{"compound": "low quartz (silica)", "system": "complex of a substitutional Zr impurity at the Si site and an interstitial Li atom (Zr_Si–Liᵢ)", "method": "HSE", "remark": "the host may rearrange around Zr_Si–Li_i(-1); shallow levels aren't counted", "minimum stable charge [e]": -1}
{"compound": "ordered Hf₀.₅Zr₀.₅O₂", "space_group": "No. 7", "system": "complex of a substitutional Sc impurity at the Hf site and a substitutional Ti impurity at the Hf site (ScHf–TiHf), ordered arrangement of the alloy atoms", "method": "HSE", "remark": "shallow levels aren't counted", "minimum stable charge [e]": -3}